surface reaction N2H4(ads) → 2 NH2(ads) on Mo(110) with CO preadsorbed at a coverage of 12.5 nm⁻², A = 1.12 nm² | harmonic transition-state theory on r2SCAN+rVV10//rev-vdW-DF2 (remark: the same calculation in rev-vdW-DF2 missed its lab check on clean surfaces' barriers; any barrier to entering the layer is left out) | log10 of the reaction probability per collision from the gas (300 °C, if the layer doesn't block it): -0.2
baddeleyite-type hafnium oxide, calcium substituting for hafnium next to nitrogen substituting for oxygen, charge state +2, total spin 1/2, O site with CN = 3 (avg. O–Hf 2.08 Å), point group ≈ C1 | r2SCAN on HSE06 geometries | net spin on all the Ca atoms: 0.00 electrons | net spin on all the Hf atoms: 0.03 electrons | net spin on all the N atoms: 0.61 electrons | net spin on all the O atoms: 0.36 electrons
aqueous equilibrium [Hg(SO4)(H2O)5] + SO4²⁻ ⇌ [Hg(SO4)2(H2O)4]²⁻ + H2O, ligand, in any protonation state: sulfate | ωB97M-V/SMD//B3LYP-D4 with 12 explicit outer waters (remark: this method missed its lab check; the method's mean absolute error on like measurements is 2.5 log units) | log10 of the binding constant at 25 °C: -0.5 | standard Gibbs energy of reaction at 25 °C: 2.7 kJ/mol
GeO2/Ge(001) stack, O atom (bonded to 1 H at 0.98 Å and 2 Ge at 1.89 to 2.04 Å; bonded to the added H; 0.5 Å into the amorphous GeO2 from the interface) at interstitial H (charge +1; 0.1 Å into the amorphous GeO2 from the interface) in a stack | HSE06 (remark: one small model of the interface) | intrinsic-atomic-orbital (IAO) charge of O (ground state): -0.74 e
gas-phase pre-insertion complex of SiH2I2 and SiHCl leading to SiH2ClSiHI2, S = 0 | ωB97X-D3(BJ) | Si-H distance (bond that the reaction breaks): 1.47 Å | Si-H Mayer bond order (bond that the reaction breaks): 0.94 | Si-Si distance (bond that the reaction forms): 3.75 Å | Si-Si Mayer bond order (bond that the reaction forms): 0.02 | Si-H distance (bond that the reaction forms): 3.48 Å | Si-H Mayer bond order (bond that the reaction forms): 0.00
Si-terminated ZrSi2(021) with subsurface interstitial O, axes c < a < b, 1.6 O atoms/nm², most stable site within 2.58 Å below the surface | rev-vdW-DF2 | vibrational frequency of O in the fixed host (lowest of three modes): 226 cm⁻¹ | vibrational frequency of O in the fixed host (middle of three modes): 433 cm⁻¹ | vibrational frequency of O in the fixed host (highest of three modes): 710 cm⁻¹
unmodified aluminum (111), ordered monolayer of the carboxylic acid C13H23F3O2 (R-COOH → RCOO* + ½ H2, R = 12,12,12-trifluorododecyl), packing density 4.15 molecules/nm², 2 per supercell | rev-vdW-DF2 (remark: this kind of calculation missed its lab check) | monolayer thickness (from the uncoated surface's top atom to the molecules', not counting H): 15.3 Å
unmodified niobium (110), ordered monolayer of the carboxylic acid C7H6O2 (R-COOH → RCOO* + ½ H2, R = phenyl), packing density 3.72 molecules/nm², 2 per supercell | BEEF-vdW on rev-vdW-DF2 geometries (remark: this kind of calculation missed its lab check; such changes were mostly too negative; a carboxylate has bent over, and binds through its carbon too) | change in work function on coating: -0.99 eV